First-principles data

formula	method	remark	static k value
amorphous P<sub>8</sub>Se<sub>92</sub> (at.%)	r2SCAN meta-GGA	a learned potential made the glass	8.884
amorphous In<sub>2</sub>O<sub>3</sub>–Ga<sub>2</sub>O<sub>3</sub>–ZnO (29.2 mol% In<sub>2</sub>O<sub>3</sub>, 24.6 mol% Ga<sub>2</sub>O<sub>3</sub>, 46.2 mol% ZnO)	r2SCAN meta-GGA	a learned potential made the glass	14.007
amorphous SiO<sub>2</sub>–Y<sub>2</sub>O<sub>3</sub>–B<sub>2</sub>O<sub>3</sub> (86.4 mol% SiO<sub>2</sub>, 9.7 mol% Y<sub>2</sub>O<sub>3</sub>, 4 mol% B<sub>2</sub>O<sub>3</sub>)	r2SCAN meta-GGA	a learned potential made the glass	5.474
amorphous (Ga<sub>2</sub>O<sub>3</sub>)<sub>0.587</sub>(ZnO)<sub>0.413</sub>	r2SCAN meta-GGA	a learned potential made the glass	11.473
amorphous Sn71Si29 oxide	r2SCAN meta-GGA	a learned potential made the glass	11.074
amorphous (Ta<sub>2</sub>O<sub>5</sub>)<sub>0.19</sub>(ZrO<sub>2</sub>)<sub>0.369</sub>(HfO<sub>2</sub>)<sub>0.298</sub>(SiO<sub>2</sub>)<sub>0.143</sub>	r2SCAN meta-GGA	a learned potential made the glass	16.169
amorphous Hf66Sc20Zr14 oxide	r2SCAN meta-GGA	a learned potential made the glass	19.018
amorphous (Al<sub>2</sub>O<sub>3</sub>)<sub>0.54</sub>(Ta<sub>2</sub>O<sub>5</sub>)<sub>0.46</sub>	r2SCAN meta-GGA	a learned potential made the glass	12.046
glassy Hf-Zr-Ta-O (cation ratio Hf:Zr:Ta = 40:35:25)	r2SCAN meta-GGA	a learned potential made the glass	21.210
amorphous As<sub>46</sub>Sb<sub>18</sub>Se<sub>36</sub> (at.%)	r2SCAN meta-GGA	a learned potential made the glass	19.614
amorphous Si74Mg20P6 oxide	r2SCAN meta-GGA	a learned potential made the glass	4.897
amorphous Sb34In14S52	r2SCAN meta-GGA	a learned potential made the glass	26.066
amorphous (Al<sub>2</sub>O<sub>3</sub>)<sub>0.261</sub>(ZnO)<sub>0.507</sub>(In<sub>2</sub>O<sub>3</sub>)<sub>0.231</sub>	r2SCAN meta-GGA	a learned potential made the glass	11.594
amorphous (ZrO<sub>2</sub>)<sub>0.789</sub>(Al<sub>2</sub>O<sub>3</sub>)<sub>0.109</sub>(HfO<sub>2</sub>)<sub>0.069</sub>(Y<sub>2</sub>O<sub>3</sub>)<sub>0.034</sub>	r2SCAN meta-GGA	a learned potential made the glass	20.646
amorphous Si66B21Ca13 oxynitride with 16% N	r2SCAN meta-GGA	a learned potential made the glass	5.581
amorphous Ge<sub>29</sub>Si<sub>28</sub>Te<sub>43</sub> (at.%)	r2SCAN meta-GGA	a learned potential made the glass	17.192
amorphous In<sub>2</sub>O<sub>3</sub>–Ga<sub>2</sub>O<sub>3</sub>–SnO<sub>2</sub> (31.2 mol% In<sub>2</sub>O<sub>3</sub>, 25 mol% Ga<sub>2</sub>O<sub>3</sub>, 43.8 mol% SnO<sub>2</sub>)	r2SCAN meta-GGA	a learned potential made the glass	14.921
amorphous Ge<sub>30</sub>Se<sub>31</sub>S<sub>39</sub> (at.%)	r2SCAN meta-GGA	a learned potential made the glass	6.542
amorphous TiO<sub>2</sub>–HfO<sub>2</sub> (54 mol% TiO<sub>2</sub>, 46 mol% HfO<sub>2</sub>)	r2SCAN meta-GGA	a learned potential made the glass	24.031
amorphous SnO<sub>2</sub>–ZnO–In<sub>2</sub>O<sub>3</sub> (61.9 mol% SnO<sub>2</sub>, 27.6 mol% ZnO, 10.5 mol% In<sub>2</sub>O<sub>3</sub>)	r2SCAN meta-GGA	a learned potential made the glass	14.142
amorphous Si<sub>0.42</sub>B<sub>0.31</sub>Y<sub>0.27</sub>O<sub>0.72</sub>N<sub>0.66</sub>	r2SCAN meta-GGA	a learned potential made the glass	10.033
amorphous As<sub>50</sub>Se<sub>50</sub>	r2SCAN meta-GGA	a learned potential made the glass	11.987
amorphous (Nb<sub>2</sub>O<sub>5</sub>)<sub>0.265</sub>(TiO<sub>2</sub>)<sub>0.529</sub>(Ta<sub>2</sub>O<sub>5</sub>)<sub>0.206</sub>	r2SCAN meta-GGA	a learned potential made the glass	23.092
amorphous Ge<sub>26</sub>Se<sub>40</sub>S<sub>34</sub> (at.%)	r2SCAN meta-GGA	a learned potential made the glass	7.116
amorphous HfO<sub>2</sub>–TiO<sub>2</sub> (59 mol% HfO<sub>2</sub>, 41 mol% TiO<sub>2</sub>)	r2SCAN meta-GGA	a learned potential made the glass	21.477
amorphous Al36B29Ba18Y17 oxide	r2SCAN meta-GGA	a learned potential made the glass	9.934
amorphous Sn60Zn22In12Zr6 oxide	r2SCAN meta-GGA	a learned potential made the glass	14.546
amorphous SnO<sub>2</sub>–Ga<sub>2</sub>O<sub>3</sub>–In<sub>2</sub>O<sub>3</sub> (79.5 mol% SnO<sub>2</sub>, 10.8 mol% Ga<sub>2</sub>O<sub>3</sub>, 9.6 mol% In<sub>2</sub>O<sub>3</sub>)	r2SCAN meta-GGA	a learned potential made the glass	14.717
amorphous SnO<sub>2</sub>-ZnO (molar ratio 80:20)	r2SCAN meta-GGA	a learned potential made the glass	14.444
amorphous Ge<sub>16</sub>As<sub>21</sub>Sb<sub>24</sub>Se<sub>39</sub> (at.%)	r2SCAN meta-GGA	a learned potential made the glass	18.950
amorphous (TiO<sub>2</sub>)<sub>0.528</sub>(SiO<sub>2</sub>)<sub>0.348</sub>(Nb<sub>2</sub>O<sub>5</sub>)<sub>0.124</sub>	r2SCAN meta-GGA	a learned potential made the glass	14.933
amorphous As18Ge14Ga6Se62	r2SCAN meta-GGA	a learned potential made the glass	10.004